Calculated properties

Task: estimate the HSE06-D3(BJ)//r2SCAN+rVV10 result for the reaction O-Mg(C5H5)* + NH3 → O-Mg(NH2)* + CpH (co-reactant's ligand exchange; following O-H* + MgCp2 → O-Mg(C5H5)* + CpH; the grafted Mg is bonded to one O and one OH of the surface) on α-cristobalite SiO2(101) with 4.9 single silanols per nm² (1.63 nm² cell) (remark: not checked against measurements).
Answer: adsorption energy before reaction (negative if bound) -1.08 eV and reaction energy (from the separated reactants to the separated products, at the best site found) 1.17 eV

Q: What does HSE06-D3(BJ)//r2SCAN+rVV10 give for the reaction GaCl3(g) → GaCl2* + Cl* (dissociative adsorption; GaCl2 goes to the Ga atom and Cl to the N atom) at two bonded surface atoms (bare Ga and bare N) on clean (11-20) surface of GaN (lateral cell area of 1.14 nm²) (remark: not checked against measurements)?
A: The adsorption energy before reaction (negative if bound) is -3.37 eV and the reaction energy (from the separated reactants to the product, at the best site found) is -1.54 eV.

Q: What does HSE06-D3(BJ)//r2SCAN+rVV10 give for the reaction O-H* + Hf(NMe2)4 → O-Hf(NMe2)3* + HNMe2 (first ligand exchange) on Ge(100)-(2×1), OH + H on every dimer, non-alternating (all OH on the same side of the dimer row) (lateral cell area of 1.28 nm²) (remark: not checked against measurements)?
A: The adsorption energy before reaction (negative if bound) is -1.32 eV, the reaction energy (from the separated reactants to the separated products) is -1.59 eV, the reaction energy (from the separated reactants to the adsorbed products, before desorption) is -2.71 eV and the desorption energy of the gaseous product is 1.12 eV.

Task: estimate the ωB97M-V//r2SCAN+rVV10 result for the etch step (*Ge)SiF3 + F2(g) → *GeF + SiF4(g) (F2 breaking the last Si-Ge back bond; once the site has reacted with 2 F2; Ge in place of three of the site's Si neighbours) on Si(100)-(2×1):F with one F on each dimer atom (A = 1.18 nm² per surface cell) (remark: not checked against measurements).
Answer: adsorption energy before reaction (negative if bound) -0.09 eV and reaction energy (from the separated reactants to the separated products) -6.80 eV

Task: estimate the rev-vdW-DF2//r2SCAN+rVV10 result for the reaction N2H4 → NH2* + NH2* (dissociative adsorption) on Mo(110) surface, no adsorbates or surface termination groups (lateral cell area of 1.12 nm²) (remark: not checked against measurements).
Answer: adsorption energy before reaction (negative if bound) -1.74 eV, reaction energy (from the separated reactants to the product) -4.34 eV and reaction energy (from the separated reactants to the product, at the best site found) -4.39 eV

Task: estimate the HSE06-D3(BJ)//r2SCAN+rVV10 with a ωB97M-V cluster correction result for the reaction SiCl2(g) → SiCl2* (addition to dangling bonds; the Si atom bridges the two sites) at the two atoms of one dimer (bare Ge and bare Ge) on otherwise Cl-passivated Si(001)-2×1 surface (lateral cell area of 2.36 nm²) (remark: not checked against measurements; one of the step's bonds has already formed).
Answer: adsorption energy before reaction (negative if bound) -1.28 eV

Q: What does HSE06-D3(BJ)//r2SCAN+rVV10 give for the etch step NF3(g) → F (on 1 Al) + NF2 (on 1 O) (NF3 breaking its N-F bond) on pristine α-Al2O3(0001) (A = 1.37 nm² per surface cell) (remark: not checked against measurements)?
A: The adsorption energy before reaction (negative if bound) is -0.56 eV and the reaction energy (from the separated reactants to the product) is -1.86 eV.

Task: estimate the HSE06-D3(BJ)//r2SCAN+rVV10 result for the etch step PF3(g) → F (on 1 Zr) + PF2 (on 1 O and 2 Zr) (PF3 breaking its P-F bond) on bare monoclinic ZrO2(-111) (1.33 nm² cell) (remark: not checked against measurements; the path starts from an adduct).
Answer: adsorption energy before reaction (negative if bound) -1.51 eV

Q: What does rev-vdW-DF2//r2SCAN+rVV10 give for the reaction NH3(g) → NH2* + H* (dissociative adsorption; NH2 goes to the Ga atom and H to the N atom) at two bonded surface atoms (bare Ga and bare N) on clean (10-10) surface of Al0.25Ga0.75N (lateral cell area of 1.29 nm²) (remark: not checked against measurements; one random arrangement of the alloy; the adsorbed state is at another site)?
A: The adsorption energy before reaction (negative if bound) is -1.87 eV.

Task: estimate the ωB97M-V//r2SCAN+rVV10 result for the reaction NH3(g) + Cl* → NH2* + HCl(g) (exchange with a surface group; the molecule's H atom bonds to the surface group's Cl atom, and the rest of the molecule stays on the surface) at a surface Al atom on otherwise H-covered AlN(0001) (H on three top atoms in four, a neighbouring Al bears H, 1.00 nm² cell) (remark: not checked against measurements).
Answer: adsorption energy before reaction (negative if bound) -2.78 eV and reaction energy (from the separated reactants to the separated products) 0.10 eV

Task: estimate the RPBE//r2SCAN+rVV10 result for the reaction SiH4(g) → SiH3* + H* (dissociative adsorption) at the two atoms of one dimer (bare Si and bare Si) on clean Si(001)-(2×1) with one C substituted at the closest like top-layer site that is not bonded to the reaction site (lateral cell area of 2.36 nm²) (remark: not checked against measurements).
Answer: adsorption energy before reaction (negative if bound) 0.00 eV and reaction energy (from the separated reactants to the product) -1.73 eV

Task: estimate the HSE06-D3(BJ)//r2SCAN+rVV10 result for the etch step (*N)2(*NH)Si(NH2) + H2O(g) → (*N)2Si(NH2)(OH) + *NH2 (H2O breaking the Si-N back bond (to *NH)) on NH2/NH-terminated a-Si3N4 (4.3 NH2 nm⁻², 4.3 NH nm⁻²) (at the Si atom initially coordinated to four N atoms at 1.71, 1.71, 1.81 and 1.85 Å, breaking the 1.71 Å bond, 1.16 nm² supercell) (remark: not checked against measurements; one patch of a glass that a learned potential made; one site of one small amorphous model; the surface is metastable, as it has a lower form).
Answer: adsorption energy before reaction (negative if bound) -0.69 eV and reaction energy (from the separated reactants to the product, at the best site found) 1.77 eV